[HSE06 ΔSCF on r²SCAN geometries] monoclinic HfO2 (P21/c), aluminum–hydrogen complex (Al_{Hf}–H_{i}), charge 0, atom: O with 3 Hf at 2.05 to 2.11 Å, 2.9 Å from the defect (remark: such values missed their lab check): core-level O 1s binding-energy shift (relative to the same site in the perfect crystal) = -0.66 eV, core-level O 1s binding-energy shift (relative to the mean over O's sites in the perfect crystal) = -0.40 eV
[r²SCAN ΔSCF on r²SCAN+rVV10 geometries] α-cristobalite SiO2(101) with 4.9 single silanols per nm², O atom (in C4H10AlO4; bonded to C and O) of the adsorbed product of the step O-AlMe(OiPr)* + O3 → O-AlMe(OCMe2-OOOH)* (earlier: AlMe2(OiPr) monomer binds at O-H and loses Me as CH4), coverage 0.61 per nm² (remark: not checked against measurements; the product may have lower forms): core-level O 1s binding-energy shift (relative to O bonded to O in gaseous O3) = -3.06 eV, initial-state part of the O 1s shift (relative to O bonded to O in gaseous O3) = -1.33 eV, final-state (screening) part of the O 1s shift (relative to O bonded to O in gaseous O3) = -1.73 eV
[LAK ΔSCF on r²SCAN geometries] glassy InGaZnO4, O atom (neighbours Ga at 1.84 Å (which has 4 O), Ga at 1.85 Å (4 O), In at 2.21 Å (6 O)), defect-free quenched configuration #8 (remark: not checked against measurements; a learned potential made the glass): core-level O 1s binding-energy shift (relative to its element's mean in the defect-free film) = 0.48 eV
[PBEsol ΔSCF on HSE06 geometries] SiO2-covered Si(111), O atom (bonded to 2 Si at 1.64 Å with an angle of 122°; 2.6 Å from the defect's centre; 2.6 Å into the amorphous SiO2 from the interface) at an O vacancy (charge 0; 2.2 Å into the amorphous SiO2 from the interface) in a stack (remark: atoms' shifts narrowly missed their lab check; one small model of the interface): core-level O 1s binding-energy shift (relative to the same atom without the defect) = -0.35 eV, initial-state part of the O 1s shift (relative to the same atom without the defect) = -0.10 eV, final-state (screening) part of the O 1s shift (relative to the same atom without the defect) = -0.25 eV
[LAK ΔSCF on r²SCAN geometries] amorphous multicomponent oxide with In, Ga and Zn cations in a mole ratio of 1:1:4, O atom (of a hydroxyl; neighbours Zn at 2.01 Å (which has 4 O), In at 2.19 Å (6 O), Zn at 2.28 Å (5 O); H at 0.974 Å; 0.97 Å from the defect) at an O vacancy holding two H (charge +2; as one H on metal and a hydroxyl; the missing O was bonded to 2 Ga and 1 Zn; nearest metals Ga at 1.8 Å, Zn at 1.9 Å, Ga at 2.0 Å, Ga at 3.2 Å and Ga at 3.4 Å) (remark: a learned potential made the glass; without the cell's charged background, about 0.2 eV higher per unit of positive charge): core-level O 1s binding-energy shift (relative to its element's mean in the defect-free film) = 0.99 eV
[HSE06 ΔSCF on r²SCAN geometries] cubic In2O3, gallium–oxygen complex (Ga_{In}–O_{i}), charge 0, on the In site with 6 O at 2.13 to 2.23 Å, atom: O with 1 O at 1.49 Å, 1 Ga at 1.91 Å and 1 In at 2.27 Å, part of the defect (remark: such values missed their lab check): core-level O 1s binding-energy shift (relative to the perfect crystal) = 1.88 eV
[HSE06 ΔSCF] ZrO2/SiO2/Si(001), O atom (bonded to 2 Si at 1.61 to 1.63 Å with an angle of 147°; 2.6 Å into the amorphous SiO2 from the Si/SiO2 interface at the channel's lower face) in a stack (remark: atoms' shifts narrowly missed their lab check; one small model of the interface): core-level O 1s binding-energy shift (relative to the mean line inside the amorphous SiO2 on the channel's upper face) = 0.00 eV
[LAK ΔSCF on r²SCAN geometries] amorphous multicomponent oxide with In, Ga and Zn cations in a mole ratio of 4:1:1, O atom (neighbours In at 2.10 Å (which has 5 O), In at 2.12 Å (5 O), In at 2.12 Å (5 O), In at 2.52 Å (6 O); 2.74 Å from the defect) at an O vacancy (charge +2; the missing O was bonded to 3 In and 1 Zn; nearest metals In at 2.3 Å, In at 2.4 Å, In at 2.4 Å, Zn at 2.7 Å and Ga at 3.6 Å) (remark: not checked against measurements; a learned potential made the glass; includes a lasting rearrangement of the glass; without the cell's charged background, about 0.2 eV higher per unit of positive charge): core-level O 1s binding-energy shift (relative to its element's mean in the defect-free film) = 0.18 eV
[r²SCAN ΔSCF on HSE06 geometries] Si(001) channel with La-doped HfO2/SiO2 as gate dielectric, O atom (bonded to 3 Hf at 2.04 to 2.18 Å; 0.9 Å into the amorphous HfO2 from the SiO2/HfO2 interface nearest the channel's upper face) in a stack (remark: atoms' shifts narrowly missed their lab check; one small model of the interface; includes this model's interface dipole): core-level O 1s binding-energy shift (relative to the mean line inside the amorphous SiO2 on the channel's upper face) = -1.81 eV
[PBEsol ΔSCF on r²SCAN geometries] MgO (Fm-3m), Zn on Mg's site, charge 0, atom: O with 5 Mg at 2.08 to 2.10 Å and 1 Zn at 2.13 Å, 2.1 Å from the defect (remark: such values missed their lab check): core-level O 1s binding-energy shift (relative to the perfect crystal) = -0.03 eV
[r²SCAN ΔSCF] TiN(001)–monoclinic HfO2(010)–TiN(001) sandwich structure, O atom (bonded to 2 Hf at 1.97 to 2.01 Å with an angle of 140°; 4.3 Å into the monoclinic HfO2(010) from the electrode's outer plane) in a stack (remark: atoms' shifts narrowly missed their lab check; one small model of the interface; the stack has a lower, rebuilt form; the shift's zero is unsure by a few tenths of an eV): core-level O 1s binding-energy shift (relative to the mean line 3 to 5.5 Å from the metal in the monoclinic HfO2(010)) = -0.40 eV
[HSE06 ΔSCF on r²SCAN geometries] monoclinic ZrO2 (P21/c), N on O's site next to a vacancy of O, charge +1, on the O site with 3 Zr at 2.05 to 2.16 Å and the O site with 4 Zr at 2.15 to 2.27 Å, atom: O with 4 Zr at 2.04 to 2.32 Å, 4.1 Å from the defect (remark: such values missed their lab check): core-level O 1s binding-energy shift (relative to the same site in the perfect crystal) = 0.52 eV, core-level O 1s binding-energy shift (relative to the mean over O's sites in the perfect crystal) = 0.77 eV
[HSE06 ΔSCF] Al2O3/In-terminated InAs(001), O atom (bonded to 1 Al at 1.76 Å and 2 In at 2.10 to 2.23 Å; 0.1 Å into the amorphous Al2O3 from the interface) in a stack (remark: atoms' shifts narrowly missed their lab check; one small model of the interface): core-level O 1s binding-energy shift (relative to the mean line inside the amorphous Al2O3) = -0.89 eV
[PBEsol ΔSCF on r²SCAN+rVV10 geometries] H-capped Si(110) with H bonded 1:1 to the top-layer Si atoms, O atom (in C2H5O2; bonded to C, and to Si of the surface) of reacted acetic acid (turned into C2H5O2 (with H from the slab, on Si)), adsorption density 0.80 nm⁻² (remark: not checked against measurements; other products may be lower): core-level O 1s binding-energy shift (relative to O bonded to C in gaseous AcOH) = -1.91 eV
[LAK ΔSCF on r²SCAN geometries] non-crystalline In-Ga oxide of metal composition In:Ga = 1:1, O atom (of a hydroxyl; neighbours Ga at 1.93 Å (which has 5 O), In at 2.12 Å (5 O); H at 0.993 Å; 0.99 Å from the defect) at interstitial H (charge +1; as a hydroxyl; nearest metals Ga at 2.4 Å, In at 2.6 Å, In at 2.6 Å, In at 2.9 Å and In at 3.2 Å) (remark: a learned potential made the glass; without the cell's charged background, about 0.2 eV higher per unit of positive charge): core-level O 1s binding-energy shift (relative to its element's mean in the defect-free film) = 1.83 eV
[HSE06 ΔSCF on r²SCAN geometries] zircon-type HfSiO4, vacancy–vacancy complex (VHf–VO), charge -2, atom: O with 1 Si at 1.58 Å and 1 Hf at 2.06 Å, 2.2 Å from the defect (remark: such values missed their lab check): core-level O 1s binding-energy shift (relative to the perfect crystal) = -2.01 eV
[LAK ΔSCF on r²SCAN geometries] amorphous multicomponent oxide with In, Ga and Zn cations in a mole ratio of 1:1:2, O atom (neighbours Ga at 1.87 Å (which has 4 O), In at 2.09 Å (6 O), Zn at 2.12 Å (4 O), In at 2.29 Å (6 O); 3.66 Å from the defect) at interstitial H (charge -1; as H on metal; nearest metals Ga at 1.6 Å, Zn at 2.1 Å, Ga at 2.6 Å, Zn at 2.7 Å and Ga at 3.1 Å) (remark: not checked against measurements; a learned potential made the glass; usually not the lowest form at this charge; without the cell's charged background, about 0.2 eV higher per unit of positive charge): core-level O 1s binding-energy shift (relative to its element's mean in the defect-free film) = -0.04 eV
[r²SCAN ΔSCF] glassy Ga2O3, O atom (of a hydroxyl; neighbours Ga at 2.01 Å (which has 5 O), Ga at 2.07 Å (5 O); H at 0.974 Å; 0.97 Å from the defect) at interstitial H (charge +1; as a hydroxyl; nearest metals Ga at 2.5 Å, Ga at 2.6 Å, Ga at 2.6 Å, Ga at 3.2 Å and Ga at 3.3 Å) (remark: a learned potential made the glass; without the cell's charged background, about 0.2 eV higher per unit of positive charge): core-level O 1s binding-energy shift (relative to its element's mean in the defect-free film) = 1.18 eV
[r²SCAN ΔSCF on HSE06 geometries] all-amorphous SiO2-on-InGaZnO4 stack, O atom (bonded to 1 H at 0.98 Å, 1 Zn at 2.09 Å and 2 In at 2.23 to 2.26 Å; bonded to the added H; 2.5 Å into the amorphous InGaZnO4 from the interface) at a Ga vacancy with added H (charge -2; 2.9 Å into the amorphous InGaZnO4 from the interface) in a stack (remark: atoms' shifts narrowly missed their lab check; one small model of the interface; includes a wider rearrangement of the stack): core-level O 1s binding-energy shift (relative to the same atom without the defect) = 0.62 eV
[LAK ΔSCF on r²SCAN geometries] amorphous In-Ga-Zn oxide (In:Ga:Zn = 2:1:2), O atom (of a hydroxyl; neighbours Zn at 1.97 Å (which has 5 O), In at 2.25 Å (6 O); H at 0.983 Å; 0.98 Å from the defect) at interstitial H (charge +1; as a hydroxyl; nearest metals Ga at 2.3 Å, Zn at 2.5 Å, In at 2.5 Å, Ga at 2.6 Å and Zn at 2.9 Å) (remark: a learned potential made the glass; without the cell's charged background, about 0.2 eV higher per unit of positive charge): core-level O 1s binding-energy shift (relative to its element's mean in the defect-free film) = 1.35 eV
[HSE06 ΔSCF on r²SCAN geometries] amorphous multicomponent oxide with In, Ga and Zn cations in a mole ratio of 4:2:3, O atom (of a hydroxyl; neighbours Zn at 2.02 Å (which has 5 O), Zn at 2.03 Å (4 O), In at 2.45 Å (6 O); H at 0.973 Å; 0.97 Å from the defect) at interstitial H (charge +1; as a hydroxyl; nearest metals Zn at 2.4 Å, In at 2.5 Å, Zn at 2.5 Å, In at 2.6 Å and In at 2.6 Å) (remark: a learned potential made the glass; without the cell's charged background, about 0.2 eV higher per unit of positive charge): core-level O 1s binding-energy shift (relative to its element's mean in the defect-free film) = 1.54 eV
[RPBE ΔSCF on r²SCAN+rVV10 geometries] pristine TiN(100), O atom (bonded to C, and to Ti of the surface) of intact adsorbed acetone, adsorption density 0.86 nm⁻² (remark: not checked against measurements): core-level O 1s binding-energy shift (relative to O bonded to C in gaseous acetone, after adding the adsorbate-free surface's work function) = -4.68 eV
[LAK ΔSCF on r²SCAN geometries] non-crystalline In-Ga oxide of metal composition In:Ga = 1:2, O atom (neighbours Ga at 1.91 Å (which has 4 O), Ga at 1.92 Å (5 O), In at 2.18 Å (6 O); 3.41 Å from the defect) at an O vacancy (charge +2; the missing O was bonded to 4 In; nearest metals In at 2.0 Å, In at 2.2 Å, In at 2.5 Å, Ga at 3.2 Å and In at 3.5 Å) (remark: not checked against measurements; a learned potential made the glass; includes a lasting rearrangement of the glass; without the cell's charged background, about 0.2 eV higher per unit of positive charge): core-level O 1s binding-energy shift (relative to its element's mean in the defect-free film) = 0.97 eV
[LAK ΔSCF on r²SCAN geometries] amorphous multicomponent oxide with In, Ga and Zn cations in a mole ratio of 10:1:1, O atom (neighbours Ga at 1.88 Å (which has 4 O), In at 2.14 Å (5 O), In at 2.40 Å (6 O)), defect-free quenched configuration #4 (remark: not checked against measurements; a learned potential made the glass): core-level O 1s binding-energy shift (relative to its element's mean in the defect-free film) = 0.16 eV
[LAK ΔSCF on r²SCAN geometries] non-crystalline In-Ga oxide of metal composition In:Ga = 2:1, O atom (neighbours Ga at 1.94 Å (which has 5 O), In at 2.01 Å (5 O), In at 2.06 Å (4 O); 3.83 Å from the defect) at interstitial H (charge -1; as H on metal; nearest metals In at 1.9 Å, In at 1.9 Å, In at 2.8 Å, In at 3.0 Å and In at 3.3 Å) (remark: not checked against measurements; a learned potential made the glass; usually not the lowest form at this charge; includes a lasting rearrangement of the glass; without the cell's charged background, about 0.2 eV higher per unit of positive charge): core-level O 1s binding-energy shift (relative to its element's mean in the defect-free film) = -0.35 eV
[HSE06 ΔSCF on r²SCAN geometries] 4H-SiC (P63mc), O on C's site next to interstitial O, 4H polytype, charge +2, on the C site with 4 Si at 1.88 to 1.90 Å, atom: O with 3 Si at 1.80 to 1.83 Å and 1 O at 2.24 Å, part of the defect (remark: such values missed their lab check): core-level O 1s binding-energy shift (relative to O on C's site at charge +2) = -0.16 eV
[HSE06 ΔSCF on r²SCAN geometries] amorphous multicomponent oxide with In, Ga and Zn cations in a mole ratio of 1:4:1, O atom (neighbours Ga at 1.84 Å (which has 5 O), Zn at 1.99 Å (4 O), In at 2.20 Å (6 O), In at 2.52 Å (6 O); 3.57 Å from the defect) at interstitial H (charge -1; as H on metal; nearest metals Ga at 1.6 Å, Ga at 2.2 Å, Ga at 3.2 Å, Ga at 3.3 Å and In at 3.4 Å) (remark: not checked against measurements; a learned potential made the glass; usually not the lowest form at this charge; includes a lasting rearrangement of the glass; without the cell's charged background, about 0.2 eV higher per unit of positive charge): core-level O 1s binding-energy shift (relative to its element's mean in the defect-free film) = -0.54 eV
[PBEsol ΔSCF on r²SCAN geometries] monoclinic hafnium zirconium oxide (HfZrO4) (Pc), zirconium vacancy (VZr), polar orthorhombic phase, Hf and Zr in alternate (001) planes, charge -2, atom: O with 1 O at 1.49 Å and 1 Hf at 2.12 Å, 1.7 Å from the defect (remark: such values missed their lab check): core-level O 1s binding-energy shift (relative to the same site in the perfect crystal) = 1.09 eV, core-level O 1s binding-energy shift (relative to the mean over O's sites in the perfect crystal) = 0.86 eV
[r²SCAN ΔSCF] rutile SnO2 (P42/mnm), vacancy–vacancy complex (VO–VO), charge +2, atom: O with 3 Sn at 2.04 to 2.09 Å, 2.8 Å from the defect (remark: such values missed their lab check): core-level O 1s binding-energy shift (relative to the perfect crystal) = 0.80 eV, initial-state part of the O 1s shift (relative to the perfect crystal) = 0.94 eV, final-state (screening) part of the O 1s shift (relative to the perfect crystal) = -0.14 eV
[r²SCAN ΔSCF] amorphous Al2O3 layer between (001)-oriented TiN electrodes with an additional 5.2 oxygen atoms per square nanometre, O atom (bonded to 1 Al at 1.81 Å and 2 Ti at 1.88 to 1.97 Å; 3.0 Å from the defect's centre; 1.8 Å into the amorphous Al2O3 from the electrode's outer plane) at interstitial O (2.1 Å into the amorphous Al2O3 from the electrode's outer plane) in a stack (remark: atoms' shifts narrowly missed their lab check; one small model of the interface; the stack has a lower, rebuilt form; includes a wider rearrangement of the stack; atoms move off their sites; the shift's zero is unsure by a few tenths of an eV): core-level O 1s binding-energy shift (relative to the mean line 3 to 5.5 Å from the metal in the amorphous Al2O3 without the defect) = -0.51 eV